Calculated properties

Pt3Cd2Ga (space group R-3m) / r²SCAN / interband imaginary permittivity ε″ at 0.5 eV: 30 / interband imaginary permittivity ε″ at 0.75 eV: 19 / interband imaginary permittivity ε″ at 1 eV: 31 / interband imaginary permittivity ε″ at 1.25 eV: 46 / interband imaginary permittivity ε″ at 1.5 eV: 30 / interband imaginary permittivity ε″ at 2 eV: 21